Calculated properties

According to r2SCAN, Y₅Co₂B₆ (R3̄m) has a mean imaginary part of the interband dielectric function from 800 to 2500 nm of 17.
According to r2SCAN, Y3Pd12Bi (P4/mmm) has a mean imaginary part of the interband dielectric function from 800 to 2500 nm of 26.
According to r2SCAN, Nd₂InGe₂ (P4/mbm) has a mean imaginary part of the interband dielectric function from 800 to 2500 nm of 25.
At the r2SCAN level, Fe₆RhIr (P4/mmm) shows a mean imaginary part of the interband dielectric function from 800 to 2500 nm of 41.
At the r2SCAN+rVV10 level, 1T-silicon ditelluride shows a mean imaginary part of the interband dielectric function from 800 to 2500 nm of 6.6.
At the r2SCAN level, Hf5NbZn4 (P4/mmm) shows a mean imaginary part of the interband dielectric function from 800 to 2500 nm of 32.
According to r2SCAN, V₃Mn₄Ge (Pmmm) has a mean imaginary part of the interband dielectric function from 800 to 2500 nm of 26.
According to r2SCAN, AgSb (P1̄) has a mean imaginary part of the interband dielectric function from 800 to 2500 nm of 22.
At the r2SCAN level, TmAgSn (P-62m) shows a mean imaginary part of the interband dielectric function from 800 to 2500 nm of 20.
At the r2SCAN level, LaMgIn6 (P4/mmm) shows a mean imaginary part of the interband dielectric function from 800 to 2500 nm of 71.
At the r2SCAN level, LaAu₈Bi₃ (R3m) shows a mean imaginary part of the interband dielectric function from 800 to 2500 nm of 44.
At the r2SCAN level, Nb₂VIn (P4/mmm) shows a mean imaginary part of the interband dielectric function from 800 to 2500 nm of 35.
According to r2SCAN, LaRhCu₂ (Pmmn) has a mean imaginary part of the interband dielectric function from 800 to 2500 nm of 35.
At the r2SCAN level, TiNb₄Mo (P3̄m1) shows a mean imaginary part of the interband dielectric function from 800 to 2500 nm of 42.
According to r2SCAN, Pd6CuSn (P4/mmm) has a mean imaginary part of the interband dielectric function from 800 to 2500 nm of 39.
At the r2SCAN level, YPt₇Si₂ (I4/mmm) shows a mean imaginary part of the interband dielectric function from 800 to 2500 nm of 32.